[transition-state theory on rev-vdW-DF2//r2SCAN+rVV10] β-Si3N4(0001) with 6.0 F and 6.0 NH per nm², ligand transfer F* + SiCl4 → Cl* + SiFCl3, which hands Cl to a top Si atom (originally bonded to 3 N and 1 F), 1.50 nm² cell (remark: r2SCAN+rVV10 missed its lab check on barriers): log10 of the rate per empty site in s⁻¹ for gas-phase reactant at 1 Torr crossing the barrier at 150 °C = -23.4, log10 of the rate per empty site in s⁻¹ for gas-phase reactant at 1 Torr crossing the barrier at 250 °C = -18.7, log10 of the rate per empty site in s⁻¹ for gas-phase reactant at 1 Torr crossing the barrier at 350 °C = -15.5, log10(k/s⁻¹) from the adsorbed state at 150 °C = -15.6, log10(k/s⁻¹) from the adsorbed state at 250 °C = -10.4, log10(k/s⁻¹) from the adsorbed state at 350 °C = -6.9
[RPBE//rev-vdW-DF2] the reaction B2* → 2 B* on Al/Ir-terminated IrAl(110) (remark: not checked against measurements): reaction energy for separately adsorbed reactants and products = -0.95 eV
[HSE06] Ta adatom on a freestanding 2H-WSe2 monolayer (remark: the same atoms are lower as another defect; not checked against measurements): neutral-state formation energy with body-centred cubic tantalum as the reference phase = 5.66 eV
[PBE0-D3(BJ)] gas-phase reaction Si(NMe2)3(OH) → Si(NMe2)2(OH) + NMe2 (remark: not checked against measurements): bond dissociation energy at 298 K (as an enthalpy) = 393.5 kJ mol⁻¹, entropy of reaction at 298 K and 1 bar = 203 J/(mol K)
[r2SCAN+rVV10] a free-standing (010) film of 4 cation layers cut from polar orthorhombic (Pca21) ZrO2, polar axis c, with 2 × (O replaced by 2 F) on each face per 27 Å² cell (remark: not checked against measurements; it may have no barrier to the lower form; only metastable): ⟨q_Bader⟩ of cations in cation layer 1 (numbered from the higher-E_vac side) = 2.75 e, ⟨q_Bader⟩ of cations in cation layer 2 (numbered from the higher-E_vac side) = 2.68 e, ⟨q_Bader⟩ of cations in cation layer 3 (numbered from the higher-E_vac side) = 2.69 e, ⟨q_Bader⟩ of cations in cation layer 4 (numbered from the higher-E_vac side) = 2.78 e
[r²SCAN] amorphous indium gallium zinc oxide with an atomic ratio of In:Ga:Zn = 1:1:2, O atom (bonded to 1 In and 2 Ga at 1.83 to 2.21 Å), non-defective cell, melt-quench realization 1 (remark: such values missed their lab check; a learned potential made the glass): ¹⁷O quadrupolar coupling constant C_Q = 5.76 MHz, asymmetry ηQ of the quadrupole coupling tensor = 0.54
[LAK with a full core hole on r2SCAN geometries] glassy Ga2O3, O atom (neighbours Ga at 1.87 Å (which has 4 O), Ga at 1.89 Å (4 O), Ga at 1.90 Å (5 O); 2.65 Å from the defect) at an O vacancy (charge 0; the missing O was bonded to 3 Ga; nearest metals Ga at 1.5 Å, Ga at 1.6 Å, Ga at 2.5 Å, Ga at 3.3 Å and Ga at 3.3 Å), broadening of 1 eV, energy axis shifted so the ZnO peak matches experiment (remark: such values missed their lab check; a learned potential made the glass): O K-edge XANES onset energy at σ = 0.25 Mb = 532.86 eV, centre of gravity of the oxygen K-edge X-ray absorption spectrum over 528–548 eV = 538.75 eV, energy of the 1st of 4 peaks in the oxygen K-edge X-ray absorption spectrum = 534.6 eV, absorption peak position E_peak at the O K edge (peak 2 of 4) = 539.5 eV, O K-edge absorption peak energy (3rd of 4 peaks) = 541.9 eV, O K-edge XANES peak energy (peak 4 of 4) = 546.2 eV
[r2SCAN+rVV10] one Ne atom on free-standing monolayer 1T-HfS2 with one S vacancy in the upper face, at the transition state for passing through: height above the sheet's mid-plane = -1.09 Å, lateral offset from the center of the defect = 0.00 Å, Bader charge on Ne = -0.11 e, minimum interatomic distance d_min between guest neon and the sheet's sulfur = 2.42 Å, minimum interatomic distance d_min between guest neon and the sheet's hafnium = 2.58 Å, average in-plane displacement of the opening's nearest atoms away from the guest = 0.02 Å
[PBEsol + Kubo-Greenwood] MoSi2 (I4/mmm), randomly placed interstitial N atoms, 12.2 per 100 lattice sites, atoms at rest, averaged over directions (remark: not checked against measurements; the true value may be far higher, owing to localization; the host has few or slow carriers, so it may be off severalfold; not fully relaxed): residual (zero-temperature) resistivity = 639 uOhm cm, residual resistivity per unit defect concentration = 53 μΩ cm per % of sites
[PBE0-D3(BJ)] gaseous TaMeCl4: electric dipole moment = 1.19 D, HOMO level = -8.91 eV, calculated HOMO/LUMO gap, ΔEH-L = 5.65 eV, zero-point vibrational correction = 106.7 kJ mol⁻¹, standard molar entropy S°_m(298 K) = 419 J/(mol K), harmonic ν̃ of the most intense IR band = 367 cm⁻¹
[RPBE] ZnO (P6_3mc), wurtzite, (0001)[1-100] shear, all other stress components relaxed: shear component of the Cauchy stress at an imposed shear strain of 36.8% = 8.06 GPa
[RPBE//rev-vdW-DF2] the reaction HCOOH* → HCOO* + H* on Mo(110) precovered with 2.7 CH2CHCH2 per nm², 1.12 nm² cell (remark: the barrier may be too high, as the path starts above the reactants' lowest state; any barrier to entering the layer is left out): TS energy vs. gas-phase reactant = 0.06 eV
[r²SCAN] W(110) (A2, bcc) with a thin melt-quenched SiC cap, 44×10¹⁸ atoms/m² layer, arithmetic mean of 2 samples, lateral supercell area 114 Å² (remark: not checked against measurements; a learned potential made the layer): fraction of reflected electrons with conserved in-plane wavevector = 0.34, fraction of electrons reflected into a different band = 0.40
[r2SCAN+rVV10] Cu2O(100) with 5.6 bridging OH per nm² (a model of copper's native oxide), H2O adsorbed on a full inhibitor layer of butylphosphonic acid (bound by BuPO3H2 + OH* → PC4H10O3* + H2O; 5.6 per nm²), 1.43 nm² cell (remark: this method missed its lab check on layers' densities and losses): energy of molecular adsorption, with negative values meaning bound = -0.16 eV
[detailed balance with unit sticking on optB88-vdW//rev-vdW-DF2] CH2CCH2 adsorbed on Si-terminated IrSi(011) (axes b < a < c) (remark: the same calculation in rev-vdW-DF2 missed its lab check on binding energies): base-10 logarithm of the desorption rate constant in s⁻¹ at 200 °C = 1.2, base-10 logarithm of the desorption rate constant in s⁻¹ at 300 °C = 4.1, base-10 logarithm of the desorption rate constant in s⁻¹ at 400 °C = 6.2
[r2SCAN with half a core hole] glassy In2O3, O atom (neighbours In at 2.16 Å (which has 5 O), In at 2.20 Å (5 O), In at 2.22 Å (5 O), In at 2.28 Å (6 O); 2.6 Å from the defect) at an O vacancy (charge +2; the missing O was bonded to 3 In; nearest metals In at 2.2 Å, In at 2.6 Å, In at 2.7 Å, In at 3.4 Å and In at 3.7 Å), broadening of 1 eV, energy axis shifted so the ZnO peak matches experiment (remark: not checked against measurements; a learned potential made the glass; includes a lasting rearrangement of the glass): O K-edge absorption cross section at the 1st of 3 peaks = 1.35 Mb, σ_peak (O K-edge, 2nd of 3 peaks) = 0.66 Mb, oxygen K-edge X-ray absorption cross section at peak 3 of 3 = 0.78 Mb
[r2SCAN-D4//PBE0-D3(BJ)] gas-phase reaction NbCl5(PH3) → NbCl5 + PH3 (remark: not checked against measurements): bond dissociation energy at 298 K (as an enthalpy) = 53.0 kJ mol⁻¹
[LAK on r2SCAN geometries] amorphous In-Zn oxide (In:Zn = 1:1), O vacancy holding one H (charge 0; as H on metal; the missing O was bonded to 2 In and 2 Zn; nearest metals In at 2.0 Å, Zn at 2.1 Å, In at 2.2 Å, Zn at 2.3 Å and Zn at 3.0 Å) (remark: not checked against measurements; a learned potential made the glass; it may ionize in a larger cell; this form is never the stable one in HSE06): standard deviation of the full EPR spectrum due to In, Ga and H hyperfine splittings = 196.5 mT, standard deviation of the full EPR spectrum due to In, Ga and H hyperfine splittings excluding the largest-contributing nucleus = 14.0 mT, participation ratio (PR) of the spin density as a fraction of a roughly 160-atom cell = 0.063
[HSE06-D3(BJ)//r2SCAN+rVV10 with a ωB97M-V cluster correction] amorphous SiO2 surface with a coverage of 4.1 OH/nm², etch step (*O)3SiF + CF4(g) → (*O)2SiF2 + *OCF3 (CF4 breaking the Si-O back bond), at the Si atom initially bonded to one F (1.56 Å) and three O (1.61, 1.62, 1.63 Å), 1.63 Å bond cleaved, 1.45 nm² surface cell (remark: r2SCAN+rVV10 missed its lab check on barriers; one patch of a glass that a learned potential made; one site of one small amorphous model; the surface is metastable, as it has a lower form): activation barrier relative to the adsorbed reactants = 3.19 eV, transition-state energy relative to the separated reactants = 2.67 eV, reverse barrier height = 4.30 eV, overall Ea (max. rise from any state to a later state) = 3.19 eV
[RPBE//rev-vdW-DF2] O2 adsorbed on Ni/Si-terminated NiSi(010) (axes b < a < c) (remark: the same calculation in rev-vdW-DF2 missed its lab check; some starts fell apart, so it may be short-lived): surface binding energy of the adsorbate, Eb (negative if bound) = -2.56 eV, ΔEf [H2O(g)/H2(g) reference] = 2.16 eV
[PBEsol on r2SCAN geometries] BN (F-43m), ISF lying in the (111) plane: change in electron potential energy across the fault in the direction of the cation face = 0.082 eV
[HSE06] baddeleyite-type HfO2, N replacing O neighboring Al replacing Hf (NO–AlHf), charge -1, spin 1/2, on the O site with 3 Hf at a mean 2.08 Å, about C1 symmetry, nucleus: O with 3 Hf at 2.04 to 2.14 Å, 2.81 Å from the atom with the most spin (remark: this charge is never the stable one): ¹⁷O Fermi contact term = -11.3 MHz, axial component of the ¹⁷O hyperfine tensor, (A∥ − A_iso)/2 = -4.93 MHz, electric quadrupole interaction constant eQV_zz/h of O-17 = 0.92 MHz, asymmetry of the EFG tensor = 0.54, local spin population from Voronoi analysis = 0.029 electrons, local s-channel spin population (PAW-sphere projection) = 0.002 electrons
[scalar-relativistic LDA] isolated neutral Cd–Lu atom pair, unrestricted formalism, lowest electronic state obtained (remark: unlike r2SCAN's): difference between the numbers of majority- and minority-spin electrons at 2 Å = 1
[rev-vdW-DF2] MoO2Br adsorbed on Mo/N-terminated β-Mo2N(001): vibrational zero-point energy change accompanying adsorption = 0.04 eV, adsorbate net charge from Bader charge analysis = -1.09 e, adsorption-induced work function change at a coverage of one adsorbate per 1.08 nm² = 0.26 eV, highest harmonic wavenumber of the adsorbate = 723 cm⁻¹